DFT results

α-aluminum(III) oxide (R3̄c), Si_Al–Hᵢ, charge -1, spin 1/2, about C3 symmetry, nucleus: Al with 6 O at 1.78 to 1.99 Å, 3.94 Å from the atom with the most spin, mean of 3 alike by DD-PBE0 on HSE06 geometries (remark: the isotropic part lacks core polarization) -> isotropic hyperfine parameter a for ²⁷Al 4.71 MHz, axial hyperfine coupling constant b of ²⁷Al with A∥ = a + 2b 0.49 MHz
wurtzite AlN (P63mc), B on Al's site next to a vacancy of Al, charge 0, spin 3/2, about C1 symmetry, nucleus: Al with 4 N at 1.86 to 1.91 Å, 5.28 Å from the atom with the most spin by DD-PBE0 on HSE06 geometries (remark: the isotropic part lacks core polarization) -> isotropic hyperfine parameter a for ²⁷Al -8.59 MHz, axial hyperfine coupling constant b of ²⁷Al with A∥ = a + 2b 0.30 MHz